Computed values

Compound & Space group & Method & Formation energy [eV/atom] \\
\hline
monoclinic Mg$_2$SiGeO$_6$ & Cm & PBEsol & -2.6 \\